Calculated properties

magnesium sesquicarbide (Mg2C3) (space group No. 12), (100) plane strained biaxially by -1.5% / r2SCAN+rVV10 / mean atomic volume 11 Å^3/atom
Ag2GeS2Te (space group No. 36) / PET-OMat-S (machine-learned potential) / formation energy -0.2 eV atom⁻¹
AgRuGa (space group Pmmm) / DFT-PBEsol (remark: without LO-TO splitting) / highest Γ-point phonon frequency 312 1/cm
Ir3In (space group No. 221), keeping the Pt3In lattice / PET-MAD-S 1.6 (machine-learned potential) (remark: without LO-TO splitting) / highest Γ-point phonon frequency 174 1/cm
Ta2TiMoSi4 (space group Pmm2) / r2SCAN+SOC / density of states within about 0.2 eV of the Fermi energy 0.421 states/eV per atom
MgCdZnO3 (space group P3m1), at 15 GPa / WC / calculated minimum direct band gap 0.597 eV
Bi2STeCl2 (space group No. 156), under uniaxial strain of +1% in the [0001] direction / HSE06+D3 / mean atomic volume 31 Å^3/atom
CdHg3Te4 (space group I-42m) / DFT (LDA) (remark: doubtful: it includes the strain energy of another functional's geometry) / formation energy -0.2 eV atom⁻¹
ordered Mg0.5Hg0.5S (space group No. 122) / DFT-r2SCAN / density 4.951 g cm⁻³ / mean distance to the closest neighbouring atom 2.477 Å / lattice parameter a 5.772 Å / lattice parameter c 11.64 Å / ⟨d⟩ from the S site to its 4 NNs 2.508 Å
RbTlBa2Br6 (space group No. 146), keeping the KTlBa2Br6 lattice / SOGGA11-X / calculated energy band gap 6.6 eV
CsAgO2 (space group No. 47) / DFT-HSE06 (remark: without LO-TO splitting) / highest Γ-point phonon frequency 568 1/cm
CsNa2RhCl6 (space group No. 148) / DFT-r2SCAN / formation energy -1.6 eV atom⁻¹